- monoclinic hafnium oxide (P21/c), N interstitial adjacent to Ta incorporated on the Hf sublattice, charge -3, spin 1/2, about C1 symmetry, nucleus: Hf with 7 O at 2.04 to 2.24 Å, 3.48 Å from the atom with the most spin: HSE06 (remark: hardly checked against measurements for such a metal; the isotropic part lacks core polarization) isotropic ¹⁷⁷Hf hyperfine coupling a 10.0 MHz, axial ¹⁷⁷Hf hyperfine coupling b (A∥ = a + 2b) -0.29 MHz